Computed values

Au4Zn3 (R-3m) by r2SCAN -> average net Bader charge per Au atom -0.47 e, average net Bader charge per Zn atom 0.63 e
SrMnAsO6 (P312) by r2SCAN+U -> CIE L* 39, color coordinate a* -6, CIELAB b* -7, CIELAB chroma C* 9
Cs2K3NaBr6 (C2/m) by r2SCAN+rVV10 shifted to the HSE06 gap -> absorption threshold for vertical transitions at α = 1 μm⁻¹ 5.45 eV, calculated E_onset − E_g 0.05 eV, absorption threshold for vertical transitions at α = 10 μm⁻¹ 6.25 eV, linear absorption coefficient (direct transitions, 589 nm) 0.00 per μm, maximum theoretical PV efficiency for a 0.5-micrometer-thick absorber (direct absorption only) 0.0 %
monoclinic Sr2Mn2SnO8 (C2/m, #12) by HSE06 -> max. abs. magnetic moment per Mn atom (within atomic spheres) 2.65 μ_B
Rb2IF7 (C2/c) by r2SCAN -> E_f -2.24 eV/atom
orthorhombic Y3Zn3Al8 (Immm, #71) by r2SCAN -> ε_2 at 3 eV excluding the intraband (Drude) term 23, ε_2 at 5 eV excluding the intraband (Drude) term 6.2
monoclinic K3TlS3 (C2/m, #12) by r2SCAN+rVV10 shifted to the HSE06 gap -> n (λ = 589 nm, E at 32° to a) 2.01, refractive index at 589 nm for light polarized along b 2.18, n (λ = 589 nm, E at 41° to c) 2.20
CoHF3 (P21/c) by r2SCAN+U+rVV10 -> E_hull 35 meV/atom, volumetric mass density 3.75 g cm⁻³
tetragonal CrMn6GaN2 (P4/mmm, #123) by r2SCAN -> shear elastic modulus 80.7 GPa, Young modulus 199 GPa, lateral contraction ratio ν 0.23, volumetric mass density 6.33 g cm⁻³, bulk modulus (K) 123 GPa, universal anisotropy index A^U 0.10
C8H6Br2O4 (P21/c) by r2SCAN+rVV10 -> E_hull 362 meV/atom, atomization energy per atom 4.76 eV/atom, volumetric mass density 2.41 g cm⁻³
Y5HfIr6 (Cmmm) by r2SCAN -> shortest Hf–Ir bond length 2.83 Å, shortest Y–Ir bond length 2.88 Å
tetragonal Ti4FeRu5 (P4/mmm, #123) by r2SCAN -> Ti 3d electron count per atom (filled states) 2.8, E_F-referenced center of mass of the occupied Ti 3d partial DOS -2.53 eV, Fe 3d electron count per atom (filled states) 6.4, E_F-referenced center of mass of the occupied Fe 3d partial DOS -3.70 eV, Ru 4d electron count per atom (filled states) 7.4, E_F-referenced center of mass of the occupied Ru 4d partial DOS -2.73 eV
orthorhombic Sc2MgIn (Cmcm, #63) by r2SCAN -> Sc 3d electron count per atom (filled states) 1.9, E_F-referenced center of mass of the occupied Sc 3d partial DOS -1.24 eV, In 5s electron count per atom (filled states) 1.3, E_F-referenced center of mass of the occupied In 5s partial DOS -5.90 eV, In 5p electron count per atom (filled states) 3.1, E_F-referenced center of mass of the occupied In 5p partial DOS -2.09 eV
hexagonal Hf4SnC3 (P6_3/mmc, #194) by r2SCAN -> average QTAIM atomic volume of Hf 12.4 Å3, average QTAIM atomic volume of Sn 27.5 Å3, average QTAIM atomic volume of C 14.1 Å3
hexagonal CaRh6As4 (P-6m2, #187) by r2SCAN -> Rh 4d electron count per atom (filled states) 8.3, E_F-referenced center of mass of the occupied Rh 4d partial DOS -2.92 eV, As 4s electron count per atom (filled states) 1.6, E_F-referenced center of mass of the occupied As 4s partial DOS -12.46 eV, As 4p electron count per atom (filled states) 3.5, E_F-referenced center of mass of the occupied As 4p partial DOS -5.00 eV
GdNi2 (Fd-3m) by r2SCAN -> density of states at the Fermi level 0.38 per eV per atom